According to r2SCAN molecular dynamics, the recoil ejection of MoS from the surface of (100) surface of molybdenum, initially bare, with 7.6 sulfur atoms added per square nanometer (10.25 eV outward recoil normal to the surface applied to all of MoS including shared ligands, one trajectory, 9 Mo-Mo, 3 Mo-S, 4 S-Mo bonds to the surface, Mo 1.25 Å below the highest atom, A = 0.79 nm², T = 0 K) has a vertical displacement of MoS at 145.3 fs of 3.54 angstrom, a vertical displacement of MoS at 181.69 fs of 4.03 angstrom and a vertical displacement of MoS at 223.14 fs of 4.53 angstrom.